(0001)-oriented LaCuSn surface in #194, half a plane of La termination above CuSn / r2SCAN meta-GGA / surface formation energy 1.2 J m⁻²
PtS₂ in #166, substitutional O on the S site, at the chemical potential limit most favorable to the defect / r2SCAN+rVV10 with HSE06 band edges / midgap formation energy 1.36 eV
(001)-oriented YbPd₂Ge₂ surface in #139, half a plane of Yb termination above Ge / r2SCAN meta-GGA / Yb surface-atom displacement along the outward normal, referenced to the slab center -0.45 Å
(001)-oriented Ca₂BiPtO₆ surface in #14, O termination above 2 Ca and, on the other side, 2 O termination above BiPt / r2SCAN meta-GGA / mean surface energy γ 1.04 J m⁻² / average isotropic surface stress (positive = tensile) 0.6 N/m
defect chalcopyrite ZnAl₂Se₄, substitutional Si on the Al site, 2c lattice site at (0, 0.5, 0.25) in reduced coordinates / r2SCAN with HSE06 band edges / unpaired-spin count for q = +1 0.00 / unpaired-spin count for q = 0 1 / unpaired-spin count for q = -1 0.00
CuAlTe1.5S0.5 in I-42d, random alloy / r2SCAN+rVV10 / atomic volume 25 Å3/atom
Cu₄Zr₇S₁₆ in #160, substitutional vanadium on the Zr site, 9b (0.16, 0.84, 0.39) / HSE06 hybrid DFT / acceptor ionization energy (0/−) 0.36 eV / (0/−) defect level below the bottom of the conduction band 0.73 eV
(010)-oriented Zn₃Se₂S surface in #9, Zn₂SeS termination above Zn₂SeS, from the bulk band edges / HSE06 hybrid DFT / EA 3.7 eV